{"formula": "Sc-O hydrolysis step in acidic wet etching of Sc₂O₃ (modeled by the Sc(OH)₂(H₂O)-OSc(OH)₂(H₂O) cluster) with aqueous H₃O⁺", "case": "1 M etchant, +3 explicit H2O, hydrolytic cleavage", "xc": "ωB97M-V/C-PCM//B3LYP-D4", "remark": "this method missed its lab check; the change with temperature is unreliable; the metal has fewer neighbors than in many solids, so may react far more easily than its film; the metal may hold too few waters; ωB97M-V's barriers on metals are below measured ones; forms with a further bridge, which can be much lower, were left out", "log10 of the Eyring rate per bond in s⁻¹ (80 °C, 1 mol/L of etchant)": 0.7, "log10 of the Eyring rate per bond in s⁻¹ (160 °C, 1 mol/L of etchant)": 2.5}